Calculated properties

Within CCSD(T) with measured sublimation enthalpies, the reaction Mo((CH3)3CN)2Cl2(g) + CH3CH2OH(g) → Mo(s) + 2 CH3C(CH3)NH(g) + CH3CHO(g) + C2H4(g) + 2 HCl(g) is found to have a reaction enthalpy at 298 K of 3.03 eV.
the reaction Ru(dmbd)(CO)3(g) + 6 HCOOH(g) → Ru(s) + 15 CO(g) + 11 H2(g) (dmbd: 2,3-dimethylbutadiene) was studied in ωB97M-V with measured sublimation enthalpies (remark: this method missed its lab check), where its reaction enthalpy at 298 K equals 11.33 eV.